DFT results

[ωB97X-D3(BJ)] reaction Cu(acac) + CH3CH2I → Cu(C2H5)(acac)I in the gas phase, acac: acetylacetonate: Hirshfeld charge on Cu in the product = 0.50 e
[LDA on r²SCAN+rVV10 geometries] unsupported 6-cation-layer HfO2 (101) slab cleaved from the tetragonal P42/nmc phase, indexed on a 3.6 × 3.6 × 5.2 Å cell, with 2 H2O taken up on each face, doped with 1 La for Hf and 1 interstitial H per 45 Å² cell, dopants in the outermost cation layer at the face with the lower vacuum level before doping (remark: not checked against measurements; includes the doped film's leaving its phase; sensitive to the arrangement of H): doping-induced change in the work function difference between faces (initially higher vacuum-level face minus initially lower) = 2.27 eV
[RPBE] a 3-atom Bi cluster on bare WC(0001), ending in W, lowest form found, unreacted with the surface (remark: the same calculation in r2SCAN+rVV10 missed its lab check): energy released per atom when isolated adatoms aggregate into the cluster (positive if exothermic) = 0.06 eV, detachment energy of one atom to an isolated adatom = 0.27 eV, E_b = (E_slab + n E_atom − E_cluster/slab)/n = 3.55 eV
[r2SCAN] amorphous phase of In-Ga-Zn-O with 1:1:2 cation stoichiometry, O atom (bonded to 1 In, 1 Ga and 2 Zn; 3.44 Å from the defect) at interstitial H (charge +1; as a hydroxyl; nearest metals Zn at 2.5 Å, Zn at 2.5 Å, In at 2.7 Å, In at 2.7 Å and In at 2.7 Å) (remark: not checked against measurements; a learned potential made the glass; includes a lasting rearrangement of the glass; without the cell's charged background, about 0.2 eV higher per unit of positive charge; with the core hole its sign may differ): initial-state oxygen 1s core-electron binding energy minus its mean value in the film without defects = 0.30 eV, change in the atom's initial-state O 1s binding energy on introducing the defect = 0.22 eV
[HSE06 on r²SCAN geometries] amorphous In-Zn oxide (In:Zn = 5:1), O atom (bonded to 4 In; to 3 In without the defect; 2.79 Å from the defect) at interstitial H (charge -1; as H on metal; nearest metals In at 1.9 Å, In at 2.0 Å, Zn at 2.7 Å, In at 3.2 Å and In at 3.4 Å) (remark: such values missed their lab check; a learned potential made the glass; usually not the lowest form at this charge): ¹⁷O QCC (C_Q) = -3.38 MHz
[r²SCAN+rVV10] GeSe2 in the amorphous state, one H2 molecule, transition state at a single cell's bottleneck: centre to nearest atom of the empty glass 2.21 Å, shortest guest–glass separation H···Se 2.72 Å (remark: a learned potential made the glass): highest harmonic vibrational wavenumber of the guest in the rigid glass = 4320 1/cm, ω_harm of the guest (2nd highest mode, fixed host) = 540 1/cm, harmonic wavenumber ν̃ of the 3rd highest guest mode in a rigid glass matrix = 390 1/cm, 4th highest harmonic frequency of the guest (host atoms fixed) = 260 1/cm, 5th highest harmonic frequency of the guest (host atoms fixed) = 120 1/cm
[rev-vdW-DF2 with HSE06 band edges] zinc-blende CdTe in F-43m, substitutional O impurity at the Te site, chemical potentials referenced to the elemental phases (remark: not checked against measurements): energy of defect formation with the Fermi level at the gap centre = -0.66 eV, lowest-formation-energy charge state at midgap = 0.00 e
[r²SCAN with a full core hole] non-crystalline InGaZnO4 formed by cooling at 3 kelvin per picosecond, O atom (neighbours Ga at 1.87 Å (which has 4 O), Ga at 1.95 Å (6 O), In at 2.07 Å (5 O)), no defects, quench #5, broadening = 1 eV, energy calibrated to expt. ZnO peak (remark: such values missed their lab check; a learned potential made the glass): leading-edge position of the O K-edge XAS at σ_abs = 0.25 Mb = 532.17 eV, centroid energy of the O K-edge absorption spectrum between 528 and 548 eV = 538.67 eV, oxygen K-edge absorption peak energy (1st of 4 peaks) = 535.1 eV, absorption peak position E_peak at the O K edge (peak 2 of 4) = 537.1 eV, O K-edge photoabsorption peak location (no. 3 of 4) = 540.2 eV, O K-edge XANES peak energy (peak 4 of 4) = 547.1 eV
[LAK on r²SCAN geometries] amorphous phase of In-Ga-Zn-O with 2:1:2 cation stoichiometry, 91 O atoms, defect-free, melt-quenched sample 5 (remark: such values missed their lab check; a learned potential made the glass): ¹⁷O C_Q magnitude averaged over all sites = 3.20 MHz, ¹⁷O QCC C_Q (mean magnitude over the 38 oxygen atoms coordinated to 3 metal centers) = 4.23 MHz, ¹⁷O QCC C_Q (mean magnitude over the 53 oxygen atoms coordinated to 4 metal centers) = 2.46 MHz
[PBEsol] alpha-Co, vacancy-mediated vanadium diffusion on the Co sublattice, path: the lowest for long-range travel (remark: a rival form or path lies close; the same calculation in RPBE missed its lab check): ΔV_m (> 0 if the migration barrier rises under compression) = 1.7 Å3, ∂E_m/∂ε_biax in the (001) plane, tensile strain positive = -26 meV/%, min. dE_m/dε over orientations (uniaxial stress ∥ [100], tensile ε > 0) = -43 meV/%, upper limit over orientations of the slope of hopping barrier versus tensile strain, uniaxial loading along [100] = 52 meV/%
[RPBE on r²SCAN+rVV10 geometries] short-circuited metal-insulator-metal stack (metal: Pt(111), insulator: wurtzite AlN(0001)), 8 cation planes thick, fcc Pt strained to fit the film, abrupt single-domain model, with 1 N removed and 1 O added for each outermost cation at its top interface (remark: not checked against measurements; an electrode reconstructed; such voltages were far off in lab checks, mostly with the wrong sign): built-in potential V_bi (n-type Schottky barrier at the top electrode minus that at the bottom, at D = 0) = -1.57 V
[r²SCAN+rVV10] a single Zr adatom at a close-packed step of Cu(100) (remark: this method missed its lab check on barriers; the adatom is metastable, as it's lower once it enters or rearranges the surface): migration barrier on the upper terrace, by hopping = 0.475 eV, energy barrier for hops parallel to the step, at its lower edge = 0.288 eV, E_hop for descent over the step (from the upper edge) = 1.192 eV, ΔE_ES for the hopping mechanism, E_TS(descent) − E_TS(terrace) = 0.928 eV, step-edge exchange barrier for downward transport, referenced to the adatom at the upper edge = 0.296 eV, ESB for descent by exchange (descent transition state relative to terrace transition state) = 0.032 eV
[HSE06 ΔSCF on r²SCAN+rVV10 geometries] clean (10-10)-oriented AlN surface, F atom (in F4Mo; bonded to Mo, and to Al of the surface; F-Mo 2.24 Å, F-surface Al 1.78 Å) of reacted MoF6 (split into F4Mo (on Al and N) and 2 × F (on Al)), adsorbate coverage of 1.08 per nm² (remark: not checked against measurements; other products may be lower): F 1s binding energy shift relative to F bonded to Mo in gas-phase MoF6 = -2.87 eV
[HSE06//r²SCAN+rVV10] H-saturated Ge(111) (one H bonded to each top Ge atom) after 4.8 H per nm² has been adsorbed, removal of one surface atom as GeH2(g), 1.25 nm² slab cell (remark: not checked against measurements; a rebuilt layer, which a real surface needn't reach; an upper bound): ΔE_rem (minimum over sites found, any ligands supplied by the surface) = 2.09 eV
[HSE06] 4H-SiC in P63mc, pair made of a C vacancy and a substitutional S impurity at the C site, 4H crystal, complex on hexagonal (h) and cubic (k) carbon sites, Q = +1, electron spin 1/2, roughly Cs geometry: total carbon spin population = 0.35 electrons, total sulfur spin population = 0.00 electrons, total silicon spin population = 0.65 electrons
[r2SCAN] Mo in Im-3m, free-standing 1.18 nm thick (111) film, 13-atomic-layer slab, ordered N adsorption on the top side at a coverage of 5.8 × 10¹⁴ atoms/cm²: vertical distance of nitrogen above the slab's uppermost atom = 0.24 Å, smallest N adatom–Mo nearest-neighbour separation = 1.96 Å